Computed values

Ti₃Hf₂N₄ [P-3m1, trigonal], Mn dopant on a Ti site (3-fold site), 1/12 substitution by HSEsol (remark: doubtful) → net spin moment of the cell 1.919 μB